Computed values

trigonal TlCdAsCl₆ in P312 (fixed TlCdSbCl₆ cell) was studied in GW (G0W0 from PBEsol), where its calculated minimum direct band gap equals 4.706 eV.

ZrAuGe2 in P4/nmm was studied in PBEsol, where its intrinsic resistivity at 300 K equals 34 μΩ·cm.

Within rMS-RPBEl, Ta2WV in P4/mmm is found to have a ΔHf of 0.0 eV/atom.

Within rVV10, TeSe3O8 in Ama2 (-1% uniaxial strain along [010]) is found to have a min. optical phonon freq. at Γ (imag. as negative) of -30.24 cm-1.